Calculated properties

## CoSi thermal ALD (CpCo(CO)2 → SiH4 → H2) on Co/Si-terminated CoSi(100), doses: 10 Pa for 2 s then 100 Pa for 10 s then 100 Pa for 10 s, with 5 s purges
a mean-field microkinetic model on rev-vdW-DF2 (worse than guessing on published processes) results
remark: this model missed its lab check; growth from the precursor alone may be false; the model has no sink for the precursor's carbon, so any that stays limits growth; self-limited growth, off the film's composition, with solid SiC favoured
net Co growth per cycle (300 °C): 0.23 atoms/nm²
net Si growth per cycle (300 °C): 0.46 atoms/nm²

## thermal AB-cycle ALD of CoSi2 (A = Co2(CO)8, B = SiH3CH3) on Si-terminated CoSi2(111), doses: 10 Pa for 2 s then 100 Pa for 10 s, with 5 s purges
a mean-field microkinetic model on RPBE//rev-vdW-DF2 (worse than guessing on published processes) results
remark: this model missed its lab check; growth from the precursor alone may be false; the model has no sink for the precursor's carbon, so any that stays limits growth; saturation is unsure, as dense layers rebuild the surface; no growth of CoSi2, with solid SiC favoured; that may be false, as this functional puts deposition too far uphill
net Co growth per cycle (100 °C): 0.00 atoms/nm²
net Si growth per cycle (100 °C): 0.00 atoms/nm²